Calculated properties

crystal & space group & system & functional & mean distance to the nearest neighbour [Å] & shortest distance from Sr to its first shell of neighbours [Å] & longest distance from Sr to its first shell of neighbours [Å] \\
\hline
Sr$_{2}$IrPtSi$_{2}$ & P$\bar{4}$m2 & strained +1.8% in shear between [100] and [001] & r2SCAN & 2.680 & 3.193 & 3.450 \\